compound & space group & theory & result \\
\hline
C$_{14}$H$_{16}$CuF$_6$N$_8$O$_6$S$_2$ & P$\bar{1}$ & r2SCAN+rVV10 & electron density of states mass 15 m_e; effective density of conduction states at 300 K 1.5e+21 per cm³; distance to the next conduction band of its spin 2.55 eV; distance to the conduction bottom of the other spin 2.51 eV; hole density of states mass 9.6 m_e; effective density of valence states at 300 K 7.5e+20 per cm³ \\
K2NiF4-type potassium tetrafluorozincate & - & DFT-r2SCAN & electron density of states mass 0.53 m_e; effective density of conduction states at 300 K 9.7e+18 per cm³; distance to the next conduction band 2.85 eV; hole mass 1.3 m_e; hole density of states mass 3.1 m_e; effective density of valence states at 300 K 1.4e+20 per cm³ \\